Computed values

crystal, case, theory, remark, result
"MeOH adsorbed on zinc-blende ZnS(110), with one H2S for each top Zn, a third of them split into SH and H", 0.82 intact molecules per nm², r²SCAN+rVV10, "the surface is metastable, as it has a lower form", "shortest H-bond distance r(H···O), surface S-H donor 1.78 Å; largest O-H bond length change upon adsorption 0.022 Å; largest C-O bond length change upon adsorption 0.006 Å; largest C-H bond length change upon adsorption -0.006 Å"
"acetic acid adsorbed on GaN(10-10), with one OH on each top Ga and one H on each top N", 1.01 intact molecules per nm², r²SCAN+rVV10, -, "d_min(H···O) of O-H···O hydrogen bonds, adsorbate H to acceptor 1.55 Å; largest O-H bond length change upon adsorption 0.057 Å; largest C-O bond length change upon adsorption -0.044 Å; largest C-H bond length change upon adsorption 0.003 Å"